DFT results

compound; symmetry; system; theory; result
Zr2CB; Pmma; -; rSCAN; density of states within about 0.2 eV of the Fermi level 0.368 states/eV per atom
Ta-Co compound Ta₅Co; Cmmm; -; HSE06 hybrid DFT; "density of states within about 0.2 eV of the Fermi level 0.555 states/eV per atom; spin polarisation near the Fermi level -1.21 %; largest spin moment on one atom 1.824 μB"
titanium tungsten silicide Ti₂WSi₆; C222; -; SCAN+rVV10; density of states within about 0.2 eV of the Fermi level 0.258 states/eV per atom
Ir₂BaBAs; I4mm; -; GGA-PBEsol; "density of states within about 0.2 eV of the Fermi level 0.275 states/eV per atom; shear modulus (Hill average) 62.60 GPa; Young's modulus (Hill average) 155.9 GPa; elastic constant C11 243.6 GPa; elastic constant C12 99.93 GPa; elastic constant C13 51.58 GPa"
Ga₃SbN₃As; P3m1; at the lattice parameters of Ga₃AlN₃As; HSE06 hybrid DFT; density of states within about 0.2 eV of the Fermi level 0.144 states/eV per atom
Ag-Au compound AgAu; P4/nmm; -; AM05; density of states within about 0.2 eV of the Fermi level 0.291 states/eV per atom
HgSnSe; Cmme; -1% biaxial strain in the (001) plane; r2SCAN+rVV10; "density of states within about 0.2 eV of the Fermi level 0.129 states/eV per atom; energy relative to the unstrained cell 2.111 meV/atom; mean in-plane stress, positive in tension -1.303 GPa"
Mg-Rh-Al compound MgRhAl; P-62m; -; r2SCAN meta-GGA; density of states within about 0.2 eV of the Fermi level 0.351 states/eV per atom